Calculated properties

low-density a-InGaZnO4 model with ρ = 5.53 g·cm⁻³, Ga atom (bonded to 4 O; 3.63 Å from the defect) at interstitial H (charge -1; as H on metal; nearest metals Ga at 1.5 Å, Ga at 2.5 Å, Zn at 2.8 Å, Ga at 3.3 Å and Ga at 3.4 Å) by LAK on r2SCAN geometries (remark: such values missed their lab check; a learned potential made the glass; usually not the lowest form at this charge; includes a lasting rearrangement of the glass) → ⁷¹Ga quadrupole coupling constant (C_Q) 8.1 MHz